First-principles data

- monolayer WS2 capped with amorphous HfO2, S vacancy (charge 0; 1.5 Å into the monolayer WS2 from the interface; nearest its centre are W at 2.3 Å, W at 2.4 Å and W at 2.5 Å) in a stack: PBEsol on HSE06+D3(BJ) geometries (remark: atoms' shifts narrowly missed their lab check; one small model of the interface) mean defect-induced chemical shift of the sulfur 2p binding energy (initial state, 2 atoms, higher-valued of 2 environments at 3.2 Å from the defect centre) -0.01 eV, defect-induced initial-state O 1s core-level shift for one atom 3.4 Å from the defect center 0.00 eV, defect-induced initial-state W 4f core-level shift for one atom 3.8 Å from the defect center 0.02 eV, defect-induced initial-state O 1s core-level shift for one atom 3.9 Å from the defect center -0.01 eV, defect-induced initial-state W 4f core-level shift for one atom 3.9 Å from the defect center 0.03 eV, defect-induced initial-state Hf 4f core-level shift for one atom 4.0 Å from the defect center 0.01 eV
- amorphous Al2O3 on monolayer MoS2, O dangling bond (backed by two Al) (charge +1; 0.1 Å into the amorphous Al2O3 from the interface; nearest its centre are O at 0.0 Å, S at 1.5 Å and Al at 1.9 Å) in a stack: PBEsol on HSE06+D3(BJ) geometries (remark: atoms' shifts narrowly missed their lab check; one small model of the interface; includes a wider rearrangement of the stack; atoms move off their sites; the defect has rebonded away from its first site) defect-induced initial-state S 2p core-level shift for one atom 3.2 Å from the defect center 0.25 eV, defect-induced initial-state Al 2p core-level shift for one atom 3.3 Å from the defect center 0.45 eV, defect-induced initial-state S 2p core-level shift for one atom 3.3 Å from the defect center 0.25 eV, defect-induced initial-state Mo 3d core-level shift for one atom 3.4 Å from the defect center 0.18 eV, defect-induced initial-state S 2p core-level shift for one atom 3.4 Å from the defect center 0.23 eV, defect-induced initial-state O 1s core-level shift for one atom 3.4 Å from the defect center 0.32 eV